formula & system & theory & remark & C_Q(¹⁷O) [MHz] & asymmetry ηQ of the quadrupole coupling tensor \\
\hline
a-InGaZnO4 (low density, 4.75 g/cc) & O atom (bonded to 3 Ga at 1.84 to 1.96 Å), pristine, quenched model 6 & r2SCAN meta-GGA & such values missed their lab check; a learned potential made the glass & 5.22 & 0.42 \\